DFT results

TiTa2W3RuOs2Sn (P4/nmm) was studied in r2SCANh, where its volume per atom equals 15.8 Å3/atom.

V2W3O14 (P21/c) (temperature: 300) was studied in Boltzmann equation in r2SCAN+U, where its r2SCAN+U BTE lattice thermal conductivity κ_lat at 300 K, averaged over x, y and z equals 1.80 W m-1 K-1, its mean relative phonon linewidth at 300 K (r2SCAN+U) equals 5.4 % and its off-diagonal share of the phonon thermal conductivity at 300 K (Hubbard-corrected r2SCAN) equals 62 %.

Within isotropic Eliashberg theory in r2SCAN, In4SeS4 (I4/m) is found to have a Tc obtained from the isotropic Eliashberg equations with the r²SCAN functional of 1.0 K.

TaO(PO4) (P4/n) was studied in Boltzmann equation in r2SCAN, where its fraction of the phonon thermal conductivity carried by interband tunneling at 300 K (r2SCAN BTE) equals 2.00 %, its ratio of κL in the most conductive direction to that in the least conductive at 300 K (Boltzmann transport, r²SCAN) equals 1.42, its κ_lat along the lowest-conductivity axis (T = 300 K, BTE, r²SCAN) equals 8.97 W m-1 K-1, its average phonon broadening relative to mode frequency at 300 K from the BTE with the r2SCAN functional equals 1.30 % and its isotropic average of the lattice thermal conductivity at 300 K at the r2SCAN level equals 11.48 W m-1 K-1.

Within r²SCAN, calcium lanthanum silver antimonide (CaLaAgSb2) (Cmc2_1) is found to have a mass per unit volume of 5.72 g/cm³, an energy relative to competing phases of 94 meV atom⁻¹ and a cohesive energy of 3.80 eV/atom.

cobalt iridium selenide (CoIrSe3) (P2_1/c) was studied in r2SCAN+rVV10, where its volume per atom equals 17.1 Å3/atom.

Ba3CaRh4Ge4H4 (P4/mmm) was studied in r²SCAN, where its heat of formation equals -0.74 eV/atom.

Within HSE06+D3, SnGe2N4 (R-3m) is found to have a volume per atom of 11.4 Å3/atom.

CdI2-type SiS2 was studied in r2SCAN+D4, where its total magnetic moment per atom equals 0.00 μ_B/atom.

Within Slack's formula on r2SCAN+D4's elastic constants, Tm2CdO2Cl4 (P-3m1) is found to have a lattice thermal conductivity at 300 K from the Slack model of 1.1 W m-1 K-1.

Within r²SCAN, the (100) surface of rock-salt ThN (Fm-3m) is found to have a work function Φ of 2.24 eV. Experimentally, ThN (Fm-3m) has a work function of 3.1 eV.

Within r²SCAN, a (1 0 0) slab of titanium vanadium carbide (TiVC2) (Fd-3m) is found to have a work function Φ of 4.07 eV.